free-standing Hf0.5Zr0.5O2 slab (parent phase: monoclinic P21/c, orientation: (110), cation layers: 8), alternately stacked Hf and Zr planes, NH replacing O at a coverage of 3 per 38 Å² cell on each face | r2SCAN+rVV10 (remark: not checked against measurements; sensitive to the arrangement of H) | vacuum-level difference ΔE_vac between the two sides (absolute value): 0.01 eV | ionization energy shift with respect to the bare film (referenced to the bulk band edge, average of both faces): -0.72 eV
lone Cu adatom on 1.5% biaxially compressed Co(0001) | RPBE (remark: not checked against measurements) | lowest-barrier direction's hop activation energy: 0.055 eV